First-principles data

* individual Cd atom on a free-standing 1H-WSe2 membrane with a defect cut from its upper face by removing one W and three Se atoms bonded to it: HSE06+rVV10 on r2SCAN+rVV10 geometries (remark: the same calculation in r2SCAN+rVV10 missed its lab check) binding energy at the most stable site, relative to the free atom (positive = bound) 1.35 eV, transition-state energy for penetration relative to the free atom -0.93 eV, energy relative to an adatom on the pristine sheet at its deepest site -1.10 eV, energy at the top of the pass-through path measured from the adatom state on the pristine monolayer -0.69 eV
* aminated monoclinic HfO2(001), with 3.8 bridging NH2 and 3.8 bridging OH per nm², O atom (in CHO2; bonded to C, and to Hf of the surface) of reacted HCOOH (split into CHO2 (on Hf) and H (on N)), coverage 0.95 per nm²: r2SCAN ΔSCF on r2SCAN+rVV10 geometries (remark: its lab check passed, but had no case like this; the surface is metastable, as it has a lower form; other products may be lower) O 1s BE (vs. E_vac of the adsorbate-free surface, one-point calibration to experiment) 537.10 eV, O 1s core-level shift with respect to the substrate line 2.39 eV, O 1s CLS in the initial-state approximation, relative to the substrate peak 1.26 eV, final-state term of ΔE_B(O 1s) relative to the substrate peak 1.13 eV
* bare W(110), C atom (in C8H13Pt; bonded to H and 2 C, and to 2 W of the surface; one of 2 alike) of reacted Pt(MeCp)Me3 (split into C8H13Pt (on W) and CH3 (on W)), coverage 0.88 per nm²: r2SCAN ΔSCF on r2SCAN+rVV10 geometries (remark: not checked against measurements; other products may be lower) core-level C 1s binding-energy shift (relative to C bonded to H, 2 C and Pt in gaseous Pt(MeCp)Me3, a mean over 4 such atoms, after adding the adsorbate-free surface's work function) -0.89 eV, initial-state part of the C 1s shift (relative to C bonded to H, 2 C and Pt in gaseous Pt(MeCp)Me3, a mean over 4 such atoms, after adding the adsorbate-free surface's work function) 1.55 eV, final-state (screening) part of the C 1s shift (relative to C bonded to H, 2 C and Pt in gaseous Pt(MeCp)Me3, a mean over 4 such atoms, after adding the adsorbate-free surface's work function) -2.44 eV
* clean Ta(110) single-crystal surface, ordered monolayer of the carboxylic acid C3H6O2 (R-COOH → RCOO* + ½ H2, R = ethyl), molecular coverage 3.72 nm⁻², 2 per periodic cell: optB88-vdW on rev-vdW-DF2 geometries (remark: not checked against measurements; noisy by about 0.05 eV) work function of the unfunctionalized surface 4.99 eV
* the reaction Co(CH2CHCH2)(CO)3* → Co(CH2CHCH)(CO)3* + H* on Si-terminated CoSi2(111) precovered with 6.1 CH2CHCH2 per nm², 1.49 nm² cell: harmonic transition-state theory on rev-vdW-DF2 (remark: this method missed its lab check on clean surfaces' barriers; the surface itself rearranges; may be too fast, as any rise to the separated fragments isn't counted) log10 k_fwd (s⁻¹) at 200 °C -11.5, log10 k_fwd (s⁻¹) at 300 °C -7.5, log10 k_fwd (s⁻¹) at 400 °C -4.6, decadic logarithm of the reactive sticking coefficient at 300 °C in the absence of blocking by the layer -20.8
* amorphous Ga-Zn-O with Ga:Zn = 5:1, Ga atom (bonded to 4 O; 3.07 Å from the defect) at an O vacancy (charge +2; the missing O was bonded to 3 Ga; nearest metals Ga at 2.0 Å, Ga at 2.2 Å, Ga at 2.2 Å, Ga at 3.1 Å and Ga at 3.6 Å): HSE06 on r2SCAN geometries (remark: such values missed their lab check; a learned potential made the glass) NQCC C_Q for Ga-71 -24.9 MHz
* reaction HCl* → Cl* + H* on Si-terminated IrSi(011) (axes b < a < c) precovered with 5.1 OH per nm², simulation cell of 1.57 nm² in the surface plane: harmonic transition-state theory on optB88-vdW//rev-vdW-DF2 (remark: the same calculation in rev-vdW-DF2 missed its lab check on clean surfaces' barriers) log10 k_fwd (s⁻¹) at 200 °C 11.6, log10 k_fwd (s⁻¹) at 300 °C 11.7, log10 k_fwd (s⁻¹) at 400 °C 11.8, log10 of the backward rate constant in site⁻¹ s⁻¹ at 300 °C and unit coverages 6.8
* monoclinic zirconia (P2_1/c), defect pair of Zr-site Al and Zr-site Ga, charge -1, spin 1/2, about C1 symmetry, nucleus: Zr with 7 O at 2.05 to 2.28 Å, 3.44 Å from the atom with the most spin: HSE (remark: this charge is never the stable one; the isotropic part is numerically unsure by about 3 MHz; the isotropic part lacks core polarization) ⁹¹Zr Fermi contact term A_iso 2.17 MHz